Computed values

trigonal Ge<sub>6</sub>SSe<sub>3</sub>Te<sub>2</sub> (P3m1), neutral antisite sulfur on the selenium sublattice (site 2 of 3), 36-atom cell | r2SCAN | mean radial displacement of the defect's first coordination shell (positive outward): -0.038 angstrom | maximum displacement of a host atom from its unrelaxed position: 0.079 angstrom
tetragonal KAgSe (1 0 0) surface (P4/nmm), 8.9 Å film | r2SCAN | electron affinity χ: 2.55 eV
tetragonal Ba<sub>2</sub>TaS<sub>2</sub>Se<sub>2</sub> (1 0 0) surface (I4/mmm), 4.8 Å film | HSE06 | workfunction: 2.69 eV
tetragonal CaPd<sub>4</sub>Sn<sub>2</sub> (I4/mcm), palladium-site cadmium, 1 in 16 | HSE06 (remark: doubtful) | energy of substitution: 1.06 eV
orthorhombic Y<sub>2</sub>Au<sub>3</sub>Al<sub>4</sub>Sn (C222), aluminum-site gallium (site 1 of 3), 1 in 12 | r2SCAN | lattice parameter a: 6.061 angstrom | lattice constant b: 6.061 angstrom | length of lattice vector c: 10.95 angstrom | avg. dopant–NN distance (4 neighbors): 2.592 angstrom | relative change in volume per atom: 0.043 %
monoclinic RhSbO<sub>4</sub> (P2<sub>1</sub>/c) | HSE06 | E<sub>form</sub>: -1.23 eV per atom
monoclinic RbPO<sub>3</sub> (0 0 1) surface (P2<sub>1</sub>/c), 12.0 Å film | HSE06 | electron affinity χ: 0.81 eV
Ga2PBi (I-42d), neutral P vacancy, 32-atom cell, from the pure elements | PBEsol | E<sub>f</sub>: 2.51 eV